Computed values

compound	space group	case	measured	functional	remark	result
BaCrCuTe₃	P2₁/m, no. 11	neutral Te self-interstitial (Teᵢ), 24 atoms per supercell	-	CAM-B3LYP	-	computed maximum gap around the Fermi energy 2.969 eV; computed E_gap (HOMO-LUMO) 2.969 eV; net spin magnetic moment per cell 12 Bohr magnetons; largest atomic spin magnetic moment 3.420 Bohr magnetons
NNi₂Ti₆	C2/m, no. 12	(100) face, 15.1 Å thick film	-	r²SCAN	-	γ_surf 2.6 J/m²
Cd₈S₃Se₃Te₂	Pm, no. 6	neutral H interstitial (Hᵢ), 32-atom supercell, referenced to the pure elements	-	PBEsol+D3	doubtful: it includes the strain energy of another functional's geometry	formation enthalpy 1.4 eV
C₄MoNb₂Ti	I4̄m2, no. 119	-	-	r²SCAN	-	N(E) within ~0.2 eV of EF 0.395 states/eV per atom
AgCr₂S₄	C2/m, no. 12	-	-	PBEsol	-	average volume per atom 17 Å^3/atom
Cl₄Cu₂KLi	I222, no. 23	(001) face, 8.0 Å thick film	-	mBEEF	doubtful: it includes the strain energy of another functional's geometry	γ_surf 0.1 J/m²
Ba₃O₉ScSn₂	P3̄m1, no. 164	C-on-O substitution (C_O) (next to 2 Sn), 1 out of 18	-	r²SCAN	-	unit-cell edge length a 5.923 Å; unit cell dimension c 7.133 Å; mean dopant-site bond length (CN = 2) 2.200 Å; volumetric strain based on volume per atom 1.292 %
Sn3O4	Pbam	-	Sn3O4 (phase not stated): optical gap = 2.62 eV (hydrothermally grown microspheres)	HSE06	-	computed E_gap 1.7 eV
Mo₅Ta₂Ti₂	Fmm2, no. 42	-	-	SCAN+rVV10	-	N(E) within ~0.4 eV of EF 0.929 states/eV per atom
MgSc₂Si₂	P4/mbm, no. 127	-	-	mBEEF	-	N(E) within ~0.4 eV of EF 0.339 states/eV per atom
Co₅Zr	F4̄3m, no. 216	Ni-on-Co substitution (Ni_Co) (16-fold site), 1 out of 20	-	PBEsol	-	substitutional energy -0.1 eV
rock-salt SnTe	Fm-3m	Mn substituting for Sn, 1 in 16	-	r2SCAN+rVV10	-	substitutional energy -0.3 eV
ordered NbAs₀.₅P₀.₅	C2, no. 5	C-on-As substitution (C_As) (site 1 of 3), with 25% carbon	-	r2SCAN+D3(BJ)	-	computed E_gap (HOMO-LUMO) 0.000 eV
Cu₃Pt	P6₃/mmc, no. 194	(0001) face, 4.2 Å thick film	-	PBEsol	-	work function 5.2 eV
AgCa₆Pd₅	Cmmm, no. 65	(010) face, 14.9 Å thick film	-	r²SCAN	doubtful	N(E) within ~0.2 eV of EF 0.316 states/eV per atom
AuLa₂Pt₄Sn₃	P4̄m2, no. 115	neutral missing Sn atom (V_Sn) (8-fold site), 30 atoms per supercell	-	PBEsol	-	N(E) within ~0.4 eV of EF 0.564 states/eV per atom
Pd₂PtSe₂Te₄	Cm, no. 8	S-on-Se substitution (S_Se) (next to 3 Pd), 1 out of 6	-	HSEsol	doubtful: the average over energy may be far from the value at the Fermi level itself, and can even change the other way	N(E) within ~0.4 eV of EF 0.265 states/eV per atom
AsBaPt₂	I4̄2d, no. 122	(110) face, 7.3 Å thick film	-	HSE06	doubtful: it includes the strain energy of another functional's geometry	γ_surf 0.8 J/m²
Cu₄Y₃Zn₂	C2/m, no. 12	(010) face, 4.3 Å thick film	-	vdW-DF3-opt2	doubtful: it includes the strain energy of another functional's geometry	γ_surf 1.4 J/m²
HfSe₈Sn₂Zr	P3m1, no. 156	S-on-Se substitution (S_Se) (site 7 of 8), 1 out of 32	-	r²SCAN	doubtful: it includes the strain energy of another functional's geometry	substitutional energy -0.4 eV
VRu4Ge3	I4/mmm	(100) surface, 10.6 Å film	-	PBEsol	-	computed E_gap 0.0 eV
ordered GeS₁.₅Se₀.₅	-	isolated sheet	-	PET-OMat-S (machine-learned potential)	-	E_form -0.2 eV atom⁻¹
AlCaCu	Pnma, no. 62	(100) face, 10.5 Å thick film	-	HSE06	doubtful: it includes the strain energy of another functional's geometry	γ_surf 1.1 J/m²
CaO₄Pt₂	P4₂/mmc, no. 131	Pb-on-Pt substitution (Pb_Pt), 1 out of 8	-	HSE06	-	substitutional energy -0.1 eV